Q: What does r2SCAN+rVV10 give for zinc thiogallate (100) covered by lutetium oxide (100)?
A: The W_sep is 1.19 J/m2, the shortest film–substrate distance is 1.82 Å and the interface dipole is -1.00 eV.